TASK predicts that interstitial C near the interface of SiO2 on the polar faces of 4H-SiC (2.1 Å into the amorphous SiO2 from interface 1, the Si face, (0001), of 4H-SiC against SiO2, bonded to 1 O at charge +2, bonded to 1 H + 1 O + 1 Si at charge -1) (remark: one site in one model; shallow levels aren't counted; its rebonding leaves an atom further out short of a bond; the defect moves or rebonds away from this site; its depth differs with its charge) has an equilibrium charge state at E_F = E_C in 4H-SiC of 0.00 e.